When the ligand transfer F* + Hhfac → hfac* + HF, which hands hfac to a top Zr atom (originally bonded to 6 F) on (-111) surface of β-ZrF4 (1.80 nm² cell) is calculated with r2SCAN+rVV10, the new oxygen–zirconium bond length in the product is 2.14 Å.